crystal  case  method  remark  ε(+3/+2) − E_VBM, GaAs [eV]  ε(+3/+1) − E_VBM, GaAs [eV]  ε(+2/+1) − E_VBM, GaAs [eV]
V_As near the HfO₂/GaAs(001) interface (Ga-terminated GaAs)  4.7 Å into the GaAs from interface 1, the upper cation-terminated (001) face of GaAs against HfO2, at a site bonded to 4 Ga  DFT (r2SCAN)  one site in one model; one charge is only metastable; the same calculation in HSE06 missed its lab check  -0.26  -0.38  -0.50